Calculated properties

a regular Si-Si bond near the interface of SiO2 on Si0.75Ge0.25(001) strained to Si, 1.5 Å into the Si0.75Ge0.25 from interface 1, at a site bonded to 1 O + 3 Si | TASK (remark: one site in one model; one charge is only metastable; the same calculation in HSE06 missed its lab check) | thermodynamic charge transition level ε(+2/0) referenced to the Si0.75Ge0.25 valence band maximum -1.26 eV